First-principles data

CsNaAg2Se2 [P-3m1] / PBEsol (remark: without LO-TO splitting) / top optical phonon 173 cm⁻¹
Ca2Na2SeTeF2 [P4mm] / r2SCAN (remark: without LO-TO splitting) / top optical phonon 326 cm⁻¹